DFT results

formula	symmetry	case	method	result
Ti2Ru	I4/mmm	(100) surface, 4.6 Å film	r2SCAN meta-GGA	specific surface energy 2.82 J/m^2
Se2S	#1	neutral selenium-on-sulfur antisite (site 1 of 2), supercell size: 36 atoms	DD-r²SCANH	calculated widest gap in the density of states around E_F 2.340 eV; calculated ε(lowest unoccupied) − ε(highest occupied) 2.340 eV
ZnSnWO6	#163	-	GGA-PBEsol	static relative permittivity 28.1
LaIrRhSb2 (100) surface	#129	film thickness 9.1 Å	HSE06 hybrid DFT	density of states within about 0.2 eV of the Fermi energy 0.407 states/eV per atom